With DD-r2SCAN, we obtain for B_Ga–Fe_Ga in wurtzite GaN [P6_3mc, hexagonal] (energetically preferred configuration in each charge state) (remark: not checked against measurements) a relaxation volume ΔV_rel of the 0 charge state of -11.9 Å³, a rate of change of formation energy with (001) in-plane biaxial tensile strain at charge 0 of 227 meV/%, a minimum ∂E_form/∂ε over orientations, uniaxial tension along [100] with lateral relaxation, charge state 0 of 66 meV/% and a maximum ∂E_form/∂ε over orientations, uniaxial tension along [100] with lateral relaxation, charge state 0 of 82 meV/%. With DD-r2SCAN, we obtain for C on N's site next to C on N's site in Si2N2O [Cmc21] (in its lowest form at each charge) (remark: not checked against measurements) a relaxation volume ΔV_rel of the 0 charge state of 9.4 Å³. With r2SCAN, we obtain for S_C–Vac_Si in 4H-SiC [P6_3mc, hexagonal] (energetically preferred configuration in each charge state) (remark: the spin is unsure; not checked against measurements) a relaxation volume ΔV_rel of the 0 charge state of 7.8 Å³, a rate of change of formation energy with (001) in-plane biaxial tensile strain at charge 0 of -225 meV/% and a strain derivative of the defect formation energy under uniaxial tension along [100], charge state 0 of -90 meV/%. Calculations on Al_Mg–Ga_Mg in rock salt MgO (energetically preferred configuration in each charge state) with DD-r2SCAN (remark: the pair may not be bound; not checked against measurements) yield a relaxation volume for q = +2, EF at the VBM of -2.7 Å³, a trace of the relaxation volume tensor for q = +2, EF at the CBM of 18.0 Å³, a biaxial strain coefficient of the defect formation energy ((001) plane, tensile positive), lowest value over all orientations, charge state +2, Fermi energy at the valence-band edge of 38 meV/%, a max. slope of formation energy vs. (001) biaxial tensile strain across orientational variants of the defect, q = +2, EF = VBM of 45 meV/%, a strain sensitivity of the defect formation energy under [110] uniaxial tensile stress, signed minimum over orientations (q = +2, Fermi level at VBM) of 11 meV/% and a max. dE_f/dε over orientations (uniaxial stress ∥ [110], tensile ε > 0, q = +2, EF = E_VBM) of 25 meV/%.